Simulation summary

With DFT (r2SCAN), we obtain for monoclinic NaLiAl2Te4 (Pc, No. 7) a cell volume per atom of 32.5 Å³/atom.